We ran DFT-HSE06 on a substitutional F impurity at the O site (F_O) (site 2 of 4) in TiCaGe₂O₇ (C2) (1 of 21 replaced) (remark: doubtful: the result may owe much to the strain of another method's geometry) and found that its calculated widest gap near the Fermi level is 3.627 eV and its calculated gap between filled and empty levels is 0.625 eV.